First-principles data

According to MS1, Zn on the Tl site (Zn_Tl) in thallium chromium iron fluoride (Tl₂CrFeF₆) in I4/mmm (1 in 6) (remark: doubtful: it includes the strain energy of another functional's geometry) has a substitution energy of 1.70 eV.
According to DFT (PBEsol), hafnium boride (HfB₁₂) in Fm3̄m has a volume of 7.6 Å³/atom.
According to DFT (PBEsol), a neutral Rh interstitial (Rhᵢ) in SrRhO₆I in P312 (27-atom cell) has a net spin moment of the cell of 1 μB and a largest spin moment on one atom of 0.084 μB.
At the r2SCAN meta-GGA level, Ni on the Co site (Ni_Co) in cobalt palladium sulfide (Co₈PdS₈) in I4/mmm (1 in 16) shows a substitution energy of -0.06 eV.
At the DFT (PBEsol) level, a (112̄0)-oriented surface of molybdenum aluminum carbide (Mo₂AlC) in R3m (9.0 Å film) shows a work function of 4.10 eV.
According to HISS, Bi substituting for Pt in L12 CrPt3 in Pm-3m (1 in 24) (remark: doubtful) has a net spin moment of the cell of 34.25 μB.
According to vdW-DF-C09, barium strontium tin oxide (Ba₄SrSn₃O₁₂) in Im3̄m has a density of states within about 0.4 eV of the Fermi level of 0.755 states/eV per atom.
At the PET-OMat-S (machine-learned potential) level, Mg on the Ga site (Mg_Ga) (site 4 of 4) in Ga₄Al₂PSb₅ in P3m1 (1 in 12) shows a substitution energy of 0.22 eV.